At the r2SCAN+rVV10 level, orthorhombic BN (space group Fmm2) (-1.2% uniaxial strain along [100]) shows a direction-averaged hole mass m_h (harmonic mean) of 0.920 mₑ, an energy relative to the unstrained structure of 3.652 meV atom⁻¹ and a tension-positive uniaxial stress of -10.84 GPa.

At the PET-OMat-S (machine-learned potential) level, Ca3ReH7 (space group P63/mmc) shows a minimum optical phonon frequency ω_min at the Γ point (imaginary modes negative) of -105.4 cm-1.

At the LDA level, rhombohedral NaCuBr2 (space group R-3m) shows a computed E_g^dir of 1.393 eV.

According to GGA-PBE, Ta2O5 (space group Cmmm) (+2% uniaxial strain along [010]) has an energy relative to the unstrained structure of 4.147 meV atom⁻¹ and a tension-positive uniaxial stress of 4.789 GPa.